Simulation summary

crystal & case & theory & remark & jump length across the barrier [angstrom] & net displacement of the most displaced host atom in the barrier-crossing event [angstrom] & energy barrier for that single jump from its higher-energy side at coarser settings [eV] & E$_{TS}$ − E(deeper site) for that single hop at coarser settings [eV] \\
\hline
Al$_3$O$_3$N with an amorphous structure & one Ne atom, at one cell's bottleneck, in a ring of 5 Al, 1 N and 4 O atoms, centred 1.61 Å from the nearest atom of the undisturbed glass, closest contact Ne to O 2.12 Å & r²SCAN+rVV10 & a learned potential made the glass & 6.2 & 0.4 & 1.05 & 2.00 \\